Calculated properties

Calculations on zinc-blende BeS in F-43m with HSEsol yield a calculated minimum direct energy gap of 6.75 eV.

As measured, GeO2 (P42/mnm) has a bulk modulus of 257.6 GPa (rutile structure, 298 K, adiabatic). With vdW-DF2, Reuss's bound, as under hydrostatic pressure, we obtain for rutile GeO2 in P42/mnm a bulk modulus K of 163 GPa.